First-principles data

crystal & symmetry & system & functional & remark & lowest resonant phonon-scattering frequency (sharp or broad, from the scattering phase shifts) [THz] \\
\hline
4H-SiC & P6$_{3}$mc & substitutional germanium on the carbon site, 4H polytype, C(h) site, q = 0 & PBEsol (partly with r²SCAN force constants) + T-matrix & not checked against measurements & 4.9 \\